## D019 Ti3Sn (P63/mmc), (0001) surface, 4.7 Å film
DFT-LDA results
remark: doubtful: it includes the strain energy of another functional's geometry
specific surface energy: 1.8 J/m2

## GaSbTi (Fdd2, No. 43), (100) surface plane, t_film = 6.7 Å
MACE-MPA-0 (machine-learned potential) results
specific surface energy: 1.0 J/m2

## IScSe2Sn (I-4m2, No. 119), (100) surface plane, t_film = 6.8 Å
PET-OMat-S (machine-learned potential) results
specific surface energy: 0.2 J/m2

## 1T-nickel ditelluride (P-3m1, No. 164), (11-20) surface plane, t_film = 7.7 Å
r2SCAN meta-GGA results
remark: doubtful: it includes the strain energy of another functional's geometry
specific surface energy: 0.6 J/m2

## Ta3CN2 (Amm2), (010) surface, 13.8 Å film
PET-OMAD-S (machine-learned potential) results
specific surface energy: 3.2 J/m2

## GeIrPd (P4/nmm, No. 129), (100) surface plane, t_film = 9.7 Å
DFT (PBE) results
specific surface energy: 1.3 J/m2

## zinc-blende indium bismuthide, (110) surface plane, t_film = 19.3 Å
DFT (PBE) results
specific surface energy: 0.3 J/m2

## alpha-tantalum hemicarbide (P-3m1, No. 164), (10-10) surface plane, t_film = 10.7 Å
MACE-MPA-0 (machine-learned potential) results
specific surface energy: 3.2 J/m2

## fluorite-type nickel disilicide, (311) surface plane, t_film = 8.1 Å
MACE-MPA-0 (machine-learned potential) results
specific surface energy: 1.4 J/m2

## Pb2SSe (P4/nmm), (100) surface, 4.3 Å film
PET-OMAD-S (machine-learned potential) results
specific surface energy: 0.3 J/m2

## MoNb2W2 (C2/m, No. 12), (100) surface plane, t_film = 13.2 Å
PET-MAD-S 1.6 (machine-learned potential) results
specific surface energy: 3.4 J/m2

## tellurium (Pm-3m, No. 221), (001) surface plane, t_film = 19.2 Å
PW91 results
remark: doubtful: it includes the strain energy of another functional's geometry
specific surface energy: 0.1 J/m2

## niobium arsenide (I4_1md, No. 109), (110) surface plane, t_film = 7.3 Å
MACE-MPA-0 (machine-learned potential) results
specific surface energy: 1.7 J/m2

## GeO4Si (P2_1, No. 4), (001) surface plane, t_film = 14.0 Å
DFT-LDA results
remark: doubtful: it includes the strain energy of another functional's geometry
specific surface energy: 1.8 J/m2

## rutile TiO2 (P42/mnm), (100) surface, 4.6 Å film
rSCAN results
remark: doubtful: it includes the strain energy of another functional's geometry
specific surface energy: 0.9 J/m2
measured: TiO2 (rutile, P42/mnm): mean surface energy 2.2 J/m² (anhydrous surface)

## cadmium oxide (F-43m, No. 216), (110) surface plane, t_film = 7.2 Å
DFT (PBEsol) results
specific surface energy: 0.8 J/m2
measured: CdO (Fm-3m): mean surface energy 0.5 J/m² (rough surface enthalpy from heat of dissolution of powder, heat of solution calorimetry)

## Co2Fe3 (Fmmm, No. 69), (010) surface plane, t_film = 7.9 Å
r2SCAN meta-GGA results
remark: doubtful: it includes the strain energy of another functional's geometry
specific surface energy: 2.5 J/m2

## GeO4Sn (P-42_1m, No. 113), (100) surface plane, t_film = 6.9 Å
DFT (PBEsol) results
specific surface energy: 1.1 J/m2

## AlGaN2 (Pmc2_1, No. 26), (010) surface plane, t_film = 16.3 Å
PET-MAD-S 1.6 (machine-learned potential) results
specific surface energy: 1.9 J/m2

## HInO2 (Pmn2_1, No. 31), (100) surface plane, t_film = 13.3 Å
PBE+D3 results
remark: doubtful: it includes the strain energy of another functional's geometry
specific surface energy: 1.3 J/m2

## GeN2OSi (Cm, No. 8), (010) surface plane, t_film = 7.5 Å
DFT (PBE) results
specific surface energy: 1.8 J/m2

## cobalt monoboride (Pnma, No. 62), (001) surface plane, t_film = 7.8 Å
DFT (PBEsol) results
specific surface energy: 3.6 J/m2

## HfN4Zr3 (Imm2, No. 44), (100) surface plane, t_film = 4.7 Å
r2SCAN meta-GGA results
specific surface energy: 2.6 J/m2

## W3MoSi8 (Cmmm), (010) surface, 3.9 Å film
r2SCAN meta-GGA results
specific surface energy: 2.6 J/m2